DFT results

Formula, Case, Method, Remark, Result
amorphous InGaZnO4 (cooled at 270 K/ps), "Ga atom (bonded to 4 O; 3.41 Å from the defect) at interstitial H (charge -1; as a hydroxyl; nearest metals Zn at 2.5 Å, Ga at 2.8 Å, In at 2.9 Å, Zn at 3.0 Å and Ga at 3.1 Å)", r²SCAN, "not checked against measurements; a learned potential made the glass; metals trap two of the electrons, and in HSE06 such forms are almost never as stable as charge +1; includes a lasting rearrangement of the glass; without the cell's charged background, about 0.2 eV higher per unit of positive charge; with the core hole its sign may differ", "Ga 1s binding energy shift in the initial-state approximation, relative to the Ga mean in the pristine film 0.15 eV; initial-state contribution to the Ga 1s binding energy shift, referenced to the same atom with no defect present 0.06 eV"
Rh_6/β-Si₃N₄(0001) (bare surface), "most stable structure located, not reacted with the substrate", r2SCAN+rVV10, "this method missed its lab check; a larger cell may hold a lower, longer shape; rests on an intact structure that is metastable against reacting with the surface; the program warned about an electronic state; the surface is metastable, as it has a lower form", island binding energy per atom with respect to well-separated adatoms (> 0 if bound) 0.09 eV; dissociation energy for loss of one atom as an isolated adatom 0.03 eV; energy per metal atom referenced to the bulk phase of the metal 0.65 eV; average energy per atom needed to remove all atoms of the cluster from the surface to vacuum as free atoms 5.14 eV; binding energy relative to separate adsorbed clusters of 4 and 2 atoms (positive if bound) -0.11 eV; binding energy relative to separate adsorbed clusters of 3 and 3 atoms (positive if bound) -1.03 eV
Ga vacancy near the interface of Al2O3 on GaN(0001), "depth 0.8 Å in GaN, interface 1 = Ga-polar (0001) GaN meeting Al₂O₃, 3 N + 1 O nearest neighbours", TASK, one site in one model; a metastable level in HSE06; includes a wider rearrangement of the stack; not converged with the cell's size; the same calculation in HSE06 missed its lab check, thermodynamic charge-state transition energy (-1/-2) from the valence band top of GaN 1.37 eV
In(CH3)3/Pd(111) (clean surface), "coverage 0.95 per nm², reacted: split into InCH3 (on Pd) and 2 × CH3 (on Pd), 2 In-C bonds opened", r2SCAN+rVV10, -, nonlocal vdW term of the adsorption energy -0.63 eV